DFT results

| crystal | space group | theory | remark | result |
|---|---|---|---|---|
| CoPd5Si3(010) slab | #38 | DFT (r2SCAN) | - | electron work function 4.64 eV |
| MgHf2Ta2C2 | #156 | DFT (r2SCAN) | - | net spin moment 0.00 μ_B/atom |
| CsNdTe4 | #125 | r²SCAN+rVV10 | 4f levels left out | theoretical electronic band gap 0.46 eV |
| Al2MoO6 | #136 | r²SCAN+rVV10 | - | net spin moment 0.00 μ_B/atom |
| Nb2MoO6 | #14 | DFT (r2SCAN) | - | mass density 6.09 g cm⁻³; ΔE vs. competing phases 37 meV per atom; cohesive energy per atom 6.51 eV per atom; density of states at the Fermi energy 0.18 per eV per atom |
| Cs4(CN)Br3 | #160 | DFT (r2SCAN) | - | theoretical electronic band gap 5.11 eV |
| CrTcOF5 | #7 | r²SCAN+U | - | E_form -2.61 eV per atom |
| Nb10V14GaSn7H2 | Cmmm | DFT (PBEsol) | - | net spin moment 0.00 μ_B/atom |
| Cs2K7Ti4HF26 | #8 | DFT (r2SCAN) | - | mass density 2.96 g cm⁻³; ΔE vs. competing phases 51 meV per atom; cohesive energy per atom 4.66 eV per atom |
| SiTeI2 | #33 | DFT (r2SCAN) | - | shear elastic modulus 4 GPa; E 9 GPa |
| Nb2V4O9 | #144 | DFT (r2SCAN) | - | mass density 5.51 g cm⁻³; ΔE vs. competing phases 65 meV per atom; cohesive energy per atom 6.40 eV per atom |
| Sr2N3H | #9 | hybrid DFT (HSE06) | - | theoretical smallest direct band-gap energy Eg,dir 2.02 eV; mass density 4.09 g cm⁻³; ΔE vs. competing phases 18 meV per atom |
| TiMoSe2S2 | #156 | r²SCAN+rVV10 | - | mean atomic volume 20.2 A^3/atom |
| BaMnSc2S5 | P21/m | DFT (r2SCAN) | - | E_form -2.01 eV per atom |
| ZrSnSiO6 | P21/c | r²SCAN+rVV10 | - | mass density 5.57 g cm⁻³; ΔE vs. competing phases 128 meV per atom; cohesive energy per atom 6.33 eV per atom |
| Sr10Mg5WMo4O30 | P-1 | DFT (r2SCAN) | - | net spin moment 0.00 μ_B/atom |